| compound | symmetry | system | functional | remark | result |
|---|---|---|---|---|---|
| cubic ScCu₅ | F-43m | - | HSE06 hybrid DFT | - | formation energy per atom -0.15 eV per atom |
| MoPt3Co2 | P-6m2 | - | GGA-PBEsol | - | V/N 13.8 Å³ per atom |
| tetragonal Sn₆Si₃C | I-4m2 | at 1 GPa | SG4 | - | V/N 25.1 Å³ per atom |
| InSe | - | freestanding sheet, +1.6% uniaxial strain along a shortest lattice vector | PBEsol+D3(BJ) | - | electron affinity (EA) 4.25 eV |
| monoclinic Rh₇Sn₃ | C2/m | +3% uniaxial strain along [010] | MS-PBEl | - | near-Fermi-level density of states (DOS, window half-width ≈ 0.2 eV) 0.629 states/eV per atom |
| BiSc3O6 | R-3 | - | r2SCAN meta-GGA | - | electron effective mass 1.65 m₀ |
| orthorhombic WCoNiCu | Pmmm | - | DFT-LDA | - | near-Fermi-level density of states (DOS, window half-width ≈ 0.2 eV) 1.563 states/eV per atom; mean magnitude of the group velocity on the Fermi surface 2.208 10⁵ m/s |
| La2NiAs | Pnma | - | HSE06 hybrid DFT | - | near-Fermi-level density of states (DOS, window half-width ≈ 0.4 eV) 0.578 states/eV per atom |
| monoclinic ScTaMo₄ | C2/m | - | PET-OMat-S (machine-learned potential) | - | lowest optical phonon frequency at Γ (imaginary shown as negative) 115.7 cm-1 |
| tetragonal HfRu₄Zn₂Ge | P4/mmm | - | r2SCAN meta-GGA | - | V/N 14.2 Å³ per atom |
| tetragonal TaMnCo₂ | P4/mmm | spins parallel | MS-PBEl | - | largest local magnetic moment (spin contribution) 2.272 μ_B |
| A15 Nb₃Sn | Pm-3n | -3% biaxial strain in the (110) plane, other dimensions held | PBEsol+DMFT | - | maximum long-time d-shell magnetic moment in the paramagnetic phase 0.157 μ_B; largest unscreened (instantaneous) d-shell local moment 1.736 μ_B; ratio of the quasiparticle effective mass to the band mass 1.119 |
| orthorhombic Zn₃SeTe₂ | C222 | -0.75% biaxial strain in the (001) plane | r2SCAN meta-GGA | - | harmonic mean of the directional hole effective masses 0.328 m₀; elastic strain energy 0.877 meV/atom; mean in-plane normal stress in the tension-positive convention -0.712 GPa |
| hexagonal CaNiSi₂ | P6₃/mmc | - | r2SCAN meta-GGA | - | a-axis lattice constant 3.857 Å; c 10.69 Å; crystallographic density D_x 3.736 g/cc; mean nearest-neighbour distance 2.492 Å; shortest Si–neighbor distance in the first coordination shell 2.321 Å; largest Si–ligand distance in the first coordination shell 2.583 Å |
| monoclinic In₄SiS₃ | P2/c | - | DFT-LDA | doubtful: it includes the strain energy of another functional's geometry | formation energy per atom -0.38 eV per atom |
| tetragonal Sc₃NiZn₂ | P4/mmm | - | AM05+SOC | - | calculated VBM–CBM gap 0.00 eV |
| ScCd2Zn | Fm-3m | on the lattice of ScAu2Zn | DFT-LDA | - | calculated VBM–CBM gap 0.00 eV |
| trigonal InTe₂ | P-3m1 | - | MS-B86bl | - | near-Fermi-level density of states (DOS, window half-width ≈ 0.2 eV) 0.586 states/eV per atom; mean magnitude of the group velocity on the Fermi surface 7.504 10⁵ m/s |
| tetragonal LiAg₂TaSe₄ | I-4 | - | r2SCAN0 | - | V/N 26.0 Å³ per atom |
| monoclinic Co₃Ni₃Cu | Cm | - | HISS | - | calculated VBM–CBM gap 0.00 eV |
| monoclinic GaGeTe₃ | P2₁/m | - | BEEF-vdW | - | near-Fermi-level density of states (DOS, window half-width ≈ 0.2 eV) 0.402 states/eV per atom |
| rhombohedral La₂Rh₃Cd | R-3m | on the lattice of La2Rh3Zn | HSE06 hybrid DFT | - | near-Fermi-level density of states (DOS, window half-width ≈ 0.2 eV) 0.360 states/eV per atom; G_Hill 47.05 GPa; Young's modulus (Voigt–Reuss–Hill average) 127.1 GPa; elastic constant C11 194.7 GPa; elastic constant C12 74.14 GPa; elastic constant C13 128.0 GPa |
| TiNbZn4 | F-43m | - | PET-OMat-S (machine-learned potential) | - | formation energy per atom -0.15 eV per atom |
| rhombohedral H₄MnAs₃NS₆ | R3 | - | HSE06 hybrid DFT | doubtful | harmonic mean of the directional hole effective masses 1.914 m₀ |